## amorphous In-Ga-Zn oxide (In:Ga:Zn = 4:1:1), In atom (bonded to 5 O; 3.09 Å from the defect) at interstitial H (charge -1; as H on metal; nearest metals In at 1.7 Å, In at 2.1 Å, In at 3.1 Å, Ga at 3.2 Å and Ga at 3.4 Å)
HSE06 on r2SCAN geometries results
remark: such values missed their lab check, which had only other elements; a learned potential made the glass; usually not the lowest form at this charge
¹¹⁵In NMR quadrupolar coupling parameter C_Q: 237 MHz

## In-Ga-O in the amorphous phase (In:Ga at. ratio 1:2), In atom (with a share of the trapped electrons; neighbours O at 2.14, 2.18 and 2.31 Å; nearest metal Ga at 2.70 Å; 3.66 Å from the defect) at interstitial H (charge -1; as a hydroxyl; nearest metals In at 2.6 Å, In at 2.8 Å, Ga at 2.9 Å, Ga at 3.0 Å and Ga at 3.4 Å)
r2SCAN meta-GGA results
remark: such values missed their lab check, which had only other elements; a learned potential made the glass; metals trap two of the electrons, and in HSE06 such forms are almost never as stable as charge +1
¹¹⁵In NMR quadrupolar coupling parameter C_Q: -334 MHz
ηQ: 0.70

## amorphous In-Zn oxide (In:Zn = 1:2), In atom (bonded to 4 O at 2.03 to 2.10 Å), defect-free, quenched sample 2
r2SCAN with semicore states results
remark: such values missed their lab check, which had only other elements; a learned potential made the glass
¹¹⁵In NMR quadrupolar coupling parameter C_Q: -217 MHz

## a-InGaZnO4 (cooling rate 270 K/ps), In atom (bonded to 5 O; 3.29 Å from the defect) at interstitial H (charge +1; as a hydroxyl; nearest metals Zn at 2.6 Å, Ga at 2.7 Å, In at 2.7 Å, Zn at 2.7 Å and Zn at 2.8 Å)
r2SCAN meta-GGA results
remark: such values missed their lab check, which had only other elements; a learned potential made the glass
¹¹⁵In NMR quadrupolar coupling parameter C_Q: -176 MHz
ηQ: 0.64

## a-In2O3, In atom (bonded to 6 O at 2.07 to 2.28 Å) (the lower in coupling of 2 such), defect-free, melt-quenched sample 2
r2SCAN with semicore states results
remark: such values missed their lab check, which had only other elements; a learned potential made the glass
¹¹⁵In NMR quadrupolar coupling parameter C_Q: -113 MHz

## amorphous In-Zn oxide (In:Zn = 1:1), In atom (bonded to 6 O at 2.10 to 2.31 Å), defect-free, quenched sample 4
HSE06 on r2SCAN geometries results
remark: such values missed their lab check, which had only other elements; a learned potential made the glass
¹¹⁵In NMR quadrupolar coupling parameter C_Q: 271 MHz

## a-In–Ga–Zn–O with cation ratio In:Ga:Zn = 5:1:3, In atom (bonded to 5 O; 2.88 Å from the defect) at interstitial H (charge +1; as a hydroxyl; nearest metals Zn at 2.4 Å, In at 2.7 Å, In at 2.9 Å, In at 2.9 Å and In at 2.9 Å)
LAK on r2SCAN geometries results
remark: such values missed their lab check, which had only other elements; a learned potential made the glass; includes a lasting rearrangement of the glass
¹¹⁵In NMR quadrupolar coupling parameter C_Q: -290 MHz

## a-In–Ga–Zn–O with cation ratio In:Ga:Zn = 10:1:1, In atom (bonded to 5 O; 3.16 Å from the defect) at an O vacancy (charge +2; the missing O was bonded to 4 In; nearest metals In at 2.1 Å, In at 2.3 Å, In at 2.7 Å, In at 2.9 Å and In at 3.2 Å)
r2SCAN meta-GGA results
remark: such values missed their lab check, which had only other elements; a learned potential made the glass
¹¹⁵In NMR quadrupolar coupling parameter C_Q: 174 MHz
ηQ: 0.10

## In-Ga-O in the amorphous phase (In:Ga at. ratio 3:1), In atom (bonded to 4 O; 3.44 Å from the defect) at an O vacancy holding one H (charge +1; as H on metal; the missing O was bonded to 3 In and 1 Ga; nearest metals Ga at 1.8 Å, In at 2.3 Å, In at 2.4 Å, In at 2.8 Å and In at 3.7 Å)
LAK on r2SCAN geometries results
remark: such values missed their lab check, which had only other elements; a learned potential made the glass
¹¹⁵In NMR quadrupolar coupling parameter C_Q: -270 MHz

## a-In–Ga–Zn–O with cation ratio In:Ga:Zn = 1:4:1, In atom (with a share of the trapped electrons; neighbours O at 2.10, 2.13 and 2.59 Å; nearest metal In at 2.88 Å; 2.77 Å from the defect) at interstitial H (charge -1; as a hydroxyl; nearest metals Ga at 2.6 Å, In at 2.7 Å, In at 2.8 Å, In at 2.9 Å and Zn at 2.9 Å)
r2SCAN meta-GGA results
remark: such values missed their lab check, which had only other elements; a learned potential made the glass; metals trap two of the electrons, and in HSE06 such forms are almost never as stable as charge +1; includes a lasting rearrangement of the glass
¹¹⁵In NMR quadrupolar coupling parameter C_Q: -496 MHz
ηQ: 0.89

## a-In–Ga–Zn–O with cation ratio In:Ga:Zn = 2:2:1, In atom (bonded to 5 O at 2.03 to 2.26 Å), defect-free, melt-quenched sample 1
LAK on r2SCAN geometries results
remark: such values missed their lab check, which had only other elements; a learned potential made the glass
¹¹⁵In NMR quadrupolar coupling parameter C_Q: -163 MHz

## In-Ga-O in the amorphous phase (In:Ga at. ratio 2:1), In atom (neighbours O at 2.03, 2.12, 2.14, 2.14, 2.48 and 2.52 Å; nearest metal Ga at 3.16 Å; 2.4 Å from the defect) at interstitial H (charge +1; as a hydroxyl; nearest metals Ga at 2.4 Å, In at 2.4 Å, Ga at 2.6 Å, Ga at 2.6 Å and In at 2.8 Å)
r2SCAN meta-GGA results
remark: such values missed their lab check, which had only other elements; a learned potential made the glass; includes a lasting rearrangement of the glass
¹¹⁵In NMR quadrupolar coupling parameter C_Q: -333 MHz
ηQ: 0.30

## amorphous In-Zn oxide (In:Zn = 1:3), In atom (bonded to 6 O; 3.65 Å from the defect) at an O vacancy holding one H (charge -1; as H on metal; the missing O was bonded to 2 In and 2 Zn; nearest metals Zn at 1.8 Å, In at 2.0 Å, In at 2.3 Å, Zn at 2.4 Å and Zn at 3.3 Å)
r2SCAN meta-GGA results
remark: such values missed their lab check, which had only other elements; a learned potential made the glass; it may ionize in a larger cell; metals trap two of the electrons, and in HSE06 such forms are almost never as stable as charge +1
¹¹⁵In NMR quadrupolar coupling parameter C_Q: 112 MHz
ηQ: 0.81

## a-In–Ga–Zn–O with cation ratio In:Ga:Zn = 4:2:3, In atom (bonded to 5 O; 3.92 Å from the defect) at an O vacancy (charge 0; the missing O was bonded to 2 In and 2 Zn; nearest metals In at 2.1 Å, Zn at 2.1 Å, Zn at 2.6 Å, In at 3.2 Å and In at 3.5 Å)
LAK on r2SCAN geometries results
remark: such values missed their lab check, which had only other elements; a learned potential made the glass; it may ionize in a larger cell; includes a lasting rearrangement of the glass
¹¹⁵In NMR quadrupolar coupling parameter C_Q: 193 MHz

## amorphous In-Ga-Zn oxide (In:Ga:Zn = 3:1:2), In atom (bonded to 6 O at 2.08 to 2.43 Å), defect-free, quenched sample 7
r2SCAN with semicore states results
remark: such values missed their lab check, which had only other elements; a learned potential made the glass
¹¹⁵In NMR quadrupolar coupling parameter C_Q: 278 MHz

## a-In–Ga–Zn–O with cation ratio In:Ga:Zn = 1:1:4, In atom (bonded to 6 O at 2.12 to 2.57 Å), defect-free, melt-quenched sample 4
LAK on r2SCAN geometries results
remark: such values missed their lab check, which had only other elements; a learned potential made the glass
¹¹⁵In NMR quadrupolar coupling parameter C_Q: 236 MHz